DFT results

With rVV10, we obtain for trigonal Zr3S5Te [#156] (at p = 1.5 GPa) an atomic volume of 23.4 A^3/atom.

Calculations on orthorhombic HfTiSi [#46] with PBEsol yield a density of states N(E) averaged over approximately EF ± 0.2 eV of 0.479 states/eV per atom, a G_VRH of 102.1 GPa, a Young's modulus (Voigt–Reuss–Hill average) of 248.7 GPa, a direction-averaged Drude plasma frequency of 3.179 eV, an orientation-averaged ρλ product of 18.87 10⁻¹⁶ Ω m² and an energy per atom referenced to the P-62m structure of 73.25 meV/atom.

Calculations on rhombohedral CdZn3STe3 [#160] with PBEsol yield an atomic volume of 27.0 A^3/atom.

With r2SCAN+D3(BJ)-ATM, we obtain for KMgSbCl6 [P312] an E_f of -1.72 eV/atom.

With HISS, we obtain for monoclinic Ca2LuWO6 [#12] a calculated electronic band gap of 0.00 eV.

With r²SCAN, we obtain for Y3Au2CuAl3 [P-62m] a density of states N(E) averaged over approximately EF ± 0.2 eV of 0.428 states/eV per atom.

Calculations on tetragonal Sn8CSi [#82] with HSE06 yield an atomic volume of 28.6 A^3/atom.

With r²SCAN, we obtain for tetragonal AgCuHgGeS4 [#82] an atomic volume of 21.4 A^3/atom.